Computed values

Calculations on the (110) surface of Pd2Ag2Al intermetallic (I4/mmm, no. 139) (d_slab = 4.1 Å) with HSE06 (remark: doubtful) yield an electronic density of states near the Fermi level (within about 0.2 eV) of 0.300 states/eV per atom. Calculations on a (001) slab of scandium aluminum nitride (ScAlN2) (~8 Å slab cut parallel to {100} of the cubic parent structure, with In occupying the outermost Sc sites) with HSE12 yield a calculated VBM–CBM gap of 1.9 eV. With PBEsol, we obtain for cobalt incorporated on the rhodium sublattice in barium calcium rhodium oxide (Ba3CaRh2O9) (P-3m1, no. 164) (on 1 of 4 sublattice sites) (remark: doubtful) a substitution energy of 0.1 eV. Calculations on the (110) surface of hafnium vanadium oxide (HfV2O6) (C2/m, no. 12) (d_slab = 9.7 Å) with r2SCAN yield a maximum spin magnetic moment on a single atom of 0.811 μ_B.